Calculated properties

HSE06 on r2SCAN+rVV10 geometries gives wurtzite AlN with 8.33% Ca and 8.33% Hf on the cation sublattice ((0001)-oriented film at -2% biaxial strain, single Al₄₀Ca₄Hf₄N₄₈ special quasirandom structure, lowest unconstrained polarization-switching path found for 48 formula units) a calculated band gap (at the transition state) of 4.07 eV.

r2SCAN+rVV10 gives a 5-atom Ag cluster on bare RuAl(110) (lowest form found, unreacted with the surface) (remark: this method missed its lab check; the program warned about an electronic state; the slab's magnetism may be an artefact) a binding energy per atom against isolated adatoms (positive if bound) of 0.30 eV, an energy to detach one atom as an isolated adatom of 0.46 eV, an energy per atom relative to the bulk metal of 0.09 eV, a binding energy per atom against free atoms (positive if bound) of 3.08 eV and an energy to split into adsorbed clusters of 3 and 2 atoms of 0.62 eV.

rev-vdW-DF2 predicts that an ordered monolayer of the sulfonic acid C10H5F17O3S (R-SO3H → RSO3* + H*, R = 1H,1H,2H,2H-perfluorodecyl, H* on a surface anion) on bare β-Ga₂O₃(010) (remark: this kind of calculation missed its lab check) has a packing density with the lowest energy per molecule (out of 1.46 and 2.91) of 1.46 molecules/nm².

rev-vdW-DF2 gives the reaction dmap* → CH3N(CH3)CH2C(CH3)O* + H* on Al-terminated Ni2Al3(10-11) (dmap: 1-dimethylamino-2-propoxide) (remark: this method missed its lab check; the barrier may be too low, as DFT didn't follow the whole path) an activation barrier from the adsorbed reactant of 1.57 eV.

r2SCAN ΔSCF on r2SCAN+rVV10 geometries gives an F atom (in F5W; bonded to W; F-W 1.87 Å) of the adsorbed product of the step WF6 → WF5* + F* on bare wurtzite ZnO(10-10) (coverage 0.75 per nm²) (remark: not checked against measurements; the product may have lower forms) an initial-state part of the F 1s shift (relative to F bonded to W in gaseous WF6) of -1.59 eV.

GGA-PBEsol gives the band of the C-C stretch of CH3 bonded to C (mixed with the C-C stretch of CH2 bonded to C and Si; one mode per cell) at the reacting site before the step O-H* + O-Si(nPr)Cl2* → (O)2Si(nPr)Cl* + HCl (earlier: Si(nPr)Cl3 binds at O-H and loses Cl as HCl) on SiO₂ (amorphous, surface OH: 4.1 nm⁻²) (simulation cell of 1.5 nm²) (remark: such values missed their lab check in r2SCAN+rVV10; one small patch, and a learned potential made the glass) a harmonic wavenumber of 1034 cm-1.

r2SCAN+rVV10 predicts that the reaction O-H* + SiMe(NMe2)3 → O-SiMe(NMe2)2* + HNMe2 (first ligand exchange) on hydroxylated α-Al₂O₃(0001) surface with 15.3 nm⁻² of bridging OH (simulation cell of area 1.37 nm²) has a zero-point correction to the activation barrier (from the adsorbed state) of 0.05 eV, a zero-point correction to the transition-state energy (relative to the separated reactants) of 0.08 eV, a zero-point correction to the adsorption energy before reaction of 0.03 eV and a zero-point correction to the reaction energy (from the separated reactants to the separated products) of -0.03 eV.

r²SCAN predicts that Ni at the coincidence interface of Mo(110) with TiN(001) (most stable interstitial site, one solute atom per 0.84 nm², matched at 12:10 surface cells, rotated by 26.2°, TiN strained by -1.9% and -4.1%) (remark: not checked against measurements; an idealized interface, with no sites tried inside the TiN) has a segregation energy from a substitutional site in bulk Mo (negative if bound) of -1.75 eV.

HSE06 ΔSCF on r2SCAN geometries gives a hydroxyl's O at interstitial H (charge +1) in amorphous In-Ga-Zn-O (In:Ga:Zn = 1:2:1) (remark: a learned potential made the glass; some sites include a lasting rearrangement of the glass) a scatter (1σ) of the core-level O 1s binding-energy shift (over 32 sites) of 0.44 eV.

PBEsol on r2SCAN geometries gives Ta migration by the interstitial mechanism in ZrC (Fm-3m) (remark: not checked against measurements) a migration barrier (in all three dimensions) of 1.59 eV and a solution energy at the highest saddle (against bulk Ta) of 10.24 eV.

r2SCAN+rVV10//rev-vdW-DF2 gives the surface reaction CH₂OH_ads → HCHO_ads + H_ads on single-crystal Rh(100) (remark: the same calculation in rev-vdW-DF2 missed its lab check) an activation barrier from the adsorbed reactant of 0.63 eV.

r²SCAN predicts that Li_B in c-boron arsenide has a distance from the Li atom to its nearest neighbour, B (charge 0) of 2.19 Å and a displacement of the Li atom from the lattice site (charge 0) of 1.79 Å.

RPBE//rev-vdW-DF2 predicts that the reaction AlH₃I* → AlH₃* + I* on Al-terminated D023-ZrAl₃(110) (remark: this method puts whole depositions too far uphill) has a reaction energy (each species adsorbed separately) of -0.39 eV.

HSE06 on r2SCAN geometries predicts that a Ga atom (bonded to 5 O; to 4 O without the defect; 3.61 Å from the defect) at interstitial H (charge -1; as H on metal; nearest metals Ga at 1.5 Å, Ga at 1.7 Å, Ga at 2.9 Å, In at 3.0 Å and In at 3.3 Å) in non-crystalline In-Ga oxide of metal composition In:Ga = 1:1 (remark: such values missed their lab check; a learned potential made the glass; usually not the lowest form at this charge; the sign means little, as η is near 1) has a quadrupole coupling C_Q of ⁷¹Ga of -14.8 MHz.

r2SCAN+rVV10//rev-vdW-DF2 gives an adlayer of MoCp on Si-terminated Mo5Si3(110) (A = 1.68 nm²) (remark: not checked against measurements; at best metastable in rev-vdW-DF2; a forced packing, past saturation; may be too high, as it was run without spin) a mean formation energy per adsorbate (5.4 per nm², against Mo(s), CH4(g) and H2(g)) of 6.37 eV.

PBEsol on HSE06 geometries gives Zn_Si in 3C-silicon carbide (3C polytype, charge 0, spin 1, about C3v symmetry, nucleus: Zn with 4 C at 1.96 to 2.09 Å, part of the defect, 2.08 Å from the atom with the most spin) a quadrupole coupling eQVzz/h of ⁶⁷Zn of -36.6 MHz and a net spin on the atom (in its Voronoi cell) of 0.151 electrons.